Computed values

freestanding HfO2 membrane with (101) faces and 8 cation layers, derived from the polar oIII polymorph (Pca2_1), polar axis c, at +3% biaxial strain, bare / r²SCAN on r²SCAN+rVV10 geometries (remark: not checked against measurements; includes the effect of the field from its faces' net charge; it may have no barrier to the lower form; only metastable) / surface excess energy per unit area, averaged over both sides and referenced to the equally strained crystal 1.889 J/m^2 / E_rel (ref. bulk m-phase, P21/c, at zero strain) 688.0 meV per cation
freestanding ZrO2 membrane with (101) faces and 4 cation layers, derived from the polar oIII polymorph (Pca2_1), polar axis c, bare / one-shot HSE06 on r²SCAN+rVV10 orbitals and geometries (remark: not checked against measurements; includes the effect of the field from its faces' net charge) / surface excess energy per unit area relative to the parent crystal, averaged over both sides 1.620 J/m^2 / excess energy over the monoclinic bulk crystal (space group P21/c) 999.9 meV per cation
a free-standing (110) film of 2 cation layers cut from tetragonal (P42/nmc) Hf0.5Zr0.5O2, indexed on a 3.6 × 3.6 × 5.2 Å cell, Hf and Zr in alternate planes, with 2 × (O replaced by 2 F) on each face per 26 Å² cell / r²SCAN on r²SCAN+rVV10 geometries (remark: not checked against measurements; the film left that phase as it relaxed, and what it became depends on the search) / excess energy normalised to surface area, averaged over both sides, taking the crystal and free HF and H2O at 0 K as zero -1.645 J/m^2 / formation energy relative to bulk monoclinic P21/c and gas-phase HF and H2O at 0 K -1231.9 meV per cation / absolute electrostatic potential energy difference between the vacuum regions on either side of the slab 0.00 eV